Computed values

Crystal, Symmetry, System, Method, Remark, Result
rutile SnO2, P42/mnm, "Zn on Sn's site, charge 0, spin 1, about C2v symmetry, nucleus: Sn with 6 O at 1.99 to 2.16 Å, 2.16 Å from the atom with the most spin, mean of 2 alike", r²SCAN on HSE06 geometries, "a lower, rearranged state exists; the isotropic part lacks core polarization", a_iso(¹¹⁹Sn) 66.4 MHz; anisotropic ¹¹⁹Sn hyperfine coupling constant b (A∥ = a + 2b) 3.13 MHz
In-Ga-O in the amorphous phase (In:Ga at. ratio 1:2), -, "O atom (bonded to 1 In and 2 Ga; 3.85 Å from the defect) at an O vacancy (charge +2; the missing O was bonded to 2 In and 1 Ga; nearest metals In at 2.1 Å, Ga at 2.2 Å, In at 2.5 Å, In at 2.9 Å and In at 3.1 Å)", r2SCAN, "not checked against measurements; a learned potential made the glass; includes a lasting rearrangement of the glass; without the cell's charged background, about 0.2 eV higher per unit of positive charge; with the core hole its sign may differ", initial-state O 1s core-level binding energy shift relative to the O average in the defect-free film -0.23 eV; initial-state chemical shift of the O 1s XPS binding energy from the same atom's defect-free value -0.18 eV
"V_O defect in amorphous In-Sb oxide, In/Sb = 5/1", -, mean value over the sites, r²SCAN + transition-state theory, a learned potential made the glass; not checked against measurements, "base-10 logarithm of the transition-state-theory rate (per second) for the lowest-barrier vacancy hop, q = +2, 100 °C 6.2; base-10 logarithm of the transition-state-theory rate (per second) for the lowest-barrier vacancy hop, q = +2, 250 °C 8.2; base-10 logarithm of the transition-state-theory rate (per second) for the lowest-barrier vacancy hop, q = +2, 400 °C 9.2"
In-Ga-O in the amorphous phase (In:Ga at. ratio 2:1), -, "In atom (bonded to 4 O and 1 H; to 5 O without the defect; 1.97 Å from the defect) at an O vacancy holding one H (charge -1; as H on metal; the missing O was bonded to 2 In and 1 Ga; nearest metals Ga at 1.9 Å, In at 2.2 Å, In at 2.3 Å, In at 3.0 Å and In at 3.6 Å)", r2SCAN, "not checked against measurements; a learned potential made the glass; it may ionize in a larger cell; metals trap two of the electrons, and in HSE06 such forms are almost never as stable as charge +1; includes a lasting rearrangement of the glass; without the cell's charged background, about 0.2 eV higher per unit of positive charge; with the core hole its sign may differ", initial-state In 1s core-level binding energy shift relative to the In average in the defect-free film 0.21 eV; initial-state chemical shift of the In 1s XPS binding energy from the same atom's defect-free value 0.61 eV
amorphous InGaZnO4 (cooled at 3 K/ps), -, "O atom (bonded to 1 In, 1 Ga and 1 Zn; to 1 In, 1 Ga and 2 Zn without the defect; 2.85 Å from the defect) at an O vacancy with one H 3.7 Å away (charge -1; as H on metal; the missing O was bonded to 1 In, 1 Ga and 2 Zn; the metals nearest to the vacant site are Ga at 1.2 Å, Ga at 1.7 Å, Ga at 2.8 Å, Zn at 3.0 Å and In at 3.3 Å)", LAK on r²SCAN geometries, "such values missed their lab check; a learned potential made the glass; it may ionize in a larger cell; metals trap two of the electrons, and in HSE06 such forms are almost never as stable as charge +1", ¹⁷O quadrupolar coupling constant C_Q 3.60 MHz
the reaction Ru(cymene)(tmm)* → Ru(cyclo[C(CH(CH3)2)CHCHC(CH2)CHCH])(tmm)* + H* on Ru(0001), -, "cymene: p-cymene, tmm: trimethylenemethane", harmonic transition-state theory on optB88-vdW//rev-vdW-DF2, "the same calculation in rev-vdW-DF2 missed its lab check on barriers; an adsorbate's ring lies on the surface, and has nearly left its metal", base-10 logarithm of the per-site reverse rate constant in s⁻¹ at 300 °C and unit coverages -16.7
α-quartz germania, -, "Y_Ge–N_O center, charge 0, spin 1, about C1 symmetry, nucleus: O with 1 Ge at 1.71 Å and 1 Y at 2.09 Å, 2.82 Å from the atom with the most spin", PBEsol on HSE06 geometries, -, ¹⁷O hyperfine coupling (Axx + Ayy + Azz)/3 -7.32 MHz; uniaxial hyperfine constant b of the oxygen-17 nucleus (A∥ = a + 2b) -4.69 MHz; electric quadrupole interaction constant eQV_zz/h of O-17 -5.49 MHz; Voronoi spin population of the atom 0.060 electrons
β-silicon nitride, -, "Ir_i center, charge +2, spin 1/2, about Ci symmetry, nucleus: N with 3 Si at 1.75 to 1.76 Å and 1 Ir at 2.53 Å, 2.53 Å from the atom with the most spin, mean of 2 alike", PBEsol on HSE06 geometries, -, ¹⁴N isotropic hyperfine coupling constant 18.3 MHz; ¹⁴N anisotropic hyperfine constant b (A∥ = a + 2b) 6.91 MHz; e²Qq/h (¹⁴N) -0.94 MHz; Voronoi spin population of the atom 0.134 electrons
RhSi, Pnma, "Mg migration by the interstitial mechanism, axes b < a < c", RPBE on r²SCAN geometries, not checked against measurements, "migration energy along [010] 0.65 eV; activation energy for migration within the (100) plane 0.92 eV; migration barrier in all three dimensions 1.49 eV; dissolution energy of Mg at the rate-limiting saddle point (reference: bulk magnesium) 3.36 eV; relative energy of the true interstitial configuration, referenced to the most stable configuration with the atom on a host site 0.08 eV; migration barrier for purely interstitial diffusion, without occupying a host lattice site 0.83 eV"
Mg-doped zinc-blende ZnS (8.33% of cations replaced), -, "fully relaxed, single Zn44Mg4S48 SQS", r2SCAN, not checked against measurements, unit-cell edge length a 5.413 angstrom
single Y atom adsorbed on Au(100), -, -, PBEsol, "the same calculation in r2SCAN+rVV10 missed its lab check on metal adatoms; the adatom is metastable, as it's lower once it enters or rearranges the surface", "adatom adsorption energy E_ads (gas-phase atom as zero, negative if bound) -5.845 eV"
barium tin oxide (BaSnO3), Pm-3m, "cubic perovskite, uniaxial tensile stress along [100], all other stress components zero", r2SCAN, -, separation of the tin–oxygen neighbours most extended by the load at 0% applied tensile strain 2.067 angstrom; separation of the tin–oxygen neighbours most extended by the load at 1% applied tensile strain 2.087 angstrom; separation of the tin–oxygen neighbours most extended by the load at 2.5% applied tensile strain 2.118 angstrom; separation of the tin–oxygen neighbours most extended by the load at 5% applied tensile strain 2.170 angstrom
α-cristobalite SiO2(101) with a single-silanol density of 4.9 nm⁻², -, "band of the antisymmetric C-H stretch of CH3 bonded to N (the 2nd highest in wavenumber of 3 such; 3 modes per cell) at the reacting site after the step Hf-O-H* + SiH(NMe2)3 → Hf-O-SiH(NMe2)2* + HNMe2 (earlier: HfCl4 binds at O-H and loses Cl as HCl, then H2O replaces the grafted group's Cl with OH, releasing HCl (three times)), 1.6 nm² per periodic cell", r²SCAN+rVV10, the product may have lower forms, average length of the stretching bonds 1.096 angstrom; bond-parallel Cartesian force constant k∥ between the two bonded atoms 29.1 eV/Å²
Ga-Zn-O in the amorphous phase (Ga:Zn at. ratio 5:1), -, "H atom (neighbours Ga at 1.54 Å (which has 3 O); nearest O at 2.56 and 2.71 Å) at interstitial H (charge -1; as H on metal; nearest metals Ga at 1.5 Å, Ga at 2.7 Å, Ga at 2.8 Å, Ga at 3.2 Å and Zn at 3.4 Å)", r2SCAN, "such values missed their lab check, which had only other elements; a learned potential made the glass; usually not the lowest form at this charge", C_Q(²H) 0.079 MHz; asymmetry ηQ of the quadrupole coupling tensor 0.02
c-indium(III) oxide, -, "H_i–N_O center, spin-polarized, total moment 0 μB at charge state +2 and 1 μB at charge state +1, not the lowest-energy structure but a metastable one at charge state +2", DD-r²SCAN, "one charge is never the lowest (negative U); a lower electronic state was found; one vibration describes it poorly; the host also self-traps holes; such barriers missed their lab check, and real ones can be far lower", "classical h⁺ capture barrier (CCD curve crossing, q_initial = +1) 0.27 eV"
zinc(II) selenide (ZnSe), -, "Ge_Zn center, lowest-energy structure taken separately for each charge", HSE06, not checked against measurements, "principal value of the isotropic elastic dipole tensor, P, for q = +2 and EF = E_VBM (positive = expansive) 4.5 eV"
cadmium selenide (CdSe), P63mc, "Cu interstitial at the (0001) I2 stacking fault, q = +1, with respect to the lowest-energy bulk site on the polar fault's low-energy side", r²SCAN (VASP), not checked against measurements; uncertain by about 0.01 eV from the potential step across the fault, "site energy at 2.5 Å from the fault center toward the anion face, next to 3 Se and 1 Cd 0.503 eV; site energy at 3.0 Å from the fault center toward the cation face, next to 3 Se 0.044 eV; E_site (3.9 Å from the fault midplane toward the anion face, neighbors: 3 Se) 0.005 eV; E_site (5.3 Å from the fault midplane toward the anion face, neighbors: 3 Se) 0.025 eV; site energy at 5.4 Å from the fault center toward the cation face, next to 3 Se 0.073 eV; site energy at 6.7 Å from the fault center toward the cation face, next to 3 Se 0.052 eV"
indium(III) phosphide (InP), -, "Na_In center, charge -1, spin 1/2, about C3v symmetry, nucleus: In with 4 P at 2.55 to 2.57 Å, 2.56 Å from the atom with the most spin, mean of 3 alike", r²SCAN on HSE06 geometries, -, Voronoi spin population of the atom -0.005 electrons
the reaction Ir(hfac)(CO)2(g) + 15/2 H2O2(g) → Ir(s) + 7 CO2(g) + 5 H2O(g) + 6 HF(g), -, hfac: hexafluoroacetylacetonate, r²SCAN+rVV10//rev-vdW-DF2, "this method missed its lab check, putting depositions too far uphill", ΔE_elec of reaction -26.48 eV; reaction Gibbs energy at 200 °C with all gaseous species at partial pressures of 1 bar -33.06 eV; reaction Gibbs energy at 300 °C with all gaseous species at partial pressures of 1 bar -34.34 eV; reaction Gibbs energy at 400 °C with all gaseous species at partial pressures of 1 bar -35.62 eV
V_Ga + H near the interface of an amorphous HfO2 film on amorphous InGaZnO4, -, "within non-crystalline InGaZnO4, 1.0 Å from interface no. 1", HSE06, one site in one model; its depth differs with its charge; this method missed its lab check, "one third of the trace of the 17O hyperfine tensor A, atom with the most spin, charge state +1 -45.9 MHz"
a shorted capacitor of tetragonal (P4mm) PbZr0.5Ti0.5O3 (001) between TiC(001) electrodes, -, "16 cation planes thick, ending in (Zr,Ti)O2 below and PbO above, ordered alloy, rock-salt TiC strained to fit the film, abrupt single-domain model, polarized away from the top interface", PBEsol on r²SCAN+rVV10 geometries, "not checked against measurements; the electrode is strained by up to 7.7%; carriers spilled into the film in r2SCAN+rVV10, so barriers and fields reflect a pinned band edge, not the interface", out-of-plane electric field Ez inside the film (negative if antiparallel to P) -4.6 MV/cm
zinc(II) oxide (ZnO), -, "Cu_Zn center, 1 × 10^20 defects per cm^3, each with charge +1 and 2 unpaired electrons, no phonon scattering by free carriers", HSE06 (partly with r²SCAN force constants) + T-matrix and Boltzmann transport, "the same calculation in r2SCAN missed its lab check on dopants that give free carriers; leaves out scattering by the defect's spin or reorientation; the change in the bonds probably reaches beyond the atoms calculated; from a small supercell, whose images affect the defect strongly; the longest shear waves are probably too slow", mean phonon-defect scattering rate at 0.5 THz (mass perturbation only) 8.6e-06 ns⁻¹; mean phonon-defect scattering rate at 1 THz (mass perturbation only) 0.00013 ns⁻¹
wurtzite AlN, P63mc, "O on N's site next to Zr on Al's site, charge +1, spin 1/2, about Cs symmetry, nucleus: Al with 4 N at 1.86 to 1.93 Å, 2.95 Å from the atom with the most spin, mean of 2 alike", PBEsol on HSE06 geometries, the isotropic part lacks core polarization, ²⁷Al Fermi contact coupling A_iso 8.67 MHz; ²⁷Al anisotropic hyperfine constant b (A∥ = a + 2b) -0.51 MHz
HfO2 on InGaZn4O7 (both amorphous), -, Zn atom (bonded to 1 H at 1.84 Å and 4 O at 2.01 to 2.18 Å; bonded to the added H; 0.2 Å into the amorphous InGaZn4O7 from the interface) at an O vacancy with added 2 H (charge +2; 1.4 Å into the amorphous InGaZn4O7 from the interface) in a stack, HSE06 ΔSCF, atoms' shifts narrowly missed their lab check; one small model of the interface; includes a wider rearrangement of the stack; atoms move off their sites, Zn 2p XPS peak shift toward higher binding energy from the average position inside the amorphous InGaZn4O7 before the defect is introduced 0.03 eV
CH3CH2OH* dissociation to CH3CHOH* + H* on O/Mo(110) with 10.7 O atoms/nm², -, slab cell with a surface area of 1.12 nm², harmonic transition-state theory on rev-vdW-DF2, this method missed its lab check on clean surfaces' barriers; the layer rearranges into a lower form than its reference; the layer has a lower arrangement that the search missed, base-10 logarithm of the per-site reverse rate constant in s⁻¹ at 300 °C and unit coverages 3.7
"amorphous mixed oxide of indium, gallium and zinc in the atomic proportions 5:1:3", -, "O atom (bonded to 2 In and 2 Zn; 3.81 Å from the defect) at an O vacancy holding one H (charge +1; as H on metal; the missing O was bonded to 2 In and 2 Zn; nearest metals In at 1.9 Å, Zn at 2.0 Å, Zn at 2.4 Å, In at 2.6 Å and Ga at 3.5 Å)", r2SCAN, "not checked against measurements; a learned potential made the glass; without the cell's charged background, about 0.2 eV higher per unit of positive charge; with the core hole its sign may differ", initial-state O 1s core-level binding energy shift relative to the O average in the defect-free film -0.40 eV; initial-state chemical shift of the O 1s XPS binding energy from the same atom's defect-free value -0.13 eV
Ti2AlN, P63/mmc, "MAX phase, [2-1-10] shear in the (0001) plane with the other five stress components relaxed", RPBE, not checked against measurements, engineering shear strain γ at the ideal shear strength 15.2 %
cubic yttria, Ia-3, "H_i–Hf_Y center, C1-symmetric defect with net charge 0", HSE06 at r²SCAN's lattice, -, "interatomic distance d_H–Y from the defect H, averaged over 4 adjacent Y atoms 2.316 angstrom"
a single Bi adatom at an A step (with a square microfacet) of Ti(0001), -, -, transition-state theory on PBEsol, "the same calculation in r2SCAN+rVV10 missed its lab check on barriers; only a scale, as the barrier is under 3 kT", single-path rate of terrace migration by hopping at 25 °C 2.8e+11 s⁻¹; single-path rate of terrace migration by hopping at 100 °C 3.5e+11 s⁻¹; single-path rate of terrace migration by hopping at 250 °C 4.5e+11 s⁻¹; single-path rate of terrace migration by hopping at 400 °C 5.2e+11 s⁻¹
Co(acac)2 adsorbed on Si-terminated CoSi2(111) precovered with 5.4 Cl per nm², -, "1.49 nm² cell, acac: acetylacetonate", optB88-vdW//rev-vdW-DF2, the same calculation in rev-vdW-DF2 missed its lab check on clean surfaces, adsorption energy (negative values indicate binding) -2.87 eV
"(0001) surface of InN, hydrogen-terminated away from the reaction site", -, "reaction GaCl3(g) + NH2* → NH(GaCl2)* + HCl(g) (exchange with a surface group; the two bonds swap partners) at a surface In atom, H-covered to 0.75 monolayer, next to an H-covered In, 1.30 nm² periodic surface cell", RPBE//r²SCAN+rVV10, not checked against measurements; other bonds change too; the surface rearranged as it relaxed, "energy change on going from the separated reactants to the separated products 0.41 eV; product-complex energy relative to the separated reactants (products adsorbed, not yet desorbed) 0.43 eV; desorption energy of the gaseous product -0.02 eV"
germanium (Ge), -, "S_Ge–Al_Ge center, total magnetic moment 1 μB for q = 0 and 0 μB for q = -1", r2SCAN, it has rearranged away from the named sites; one charge would lose its carrier to a band; depends on the cell's size; one vibration describes it poorly; from an extrapolated curve; such values missed their lab check, Huang–Rhys S of the final charge state 0 after a vertical transition at the geometry of charge state -1 37; Huang–Rhys S of the final charge state -1 after a vertical transition at the geometry of charge state 0 0.12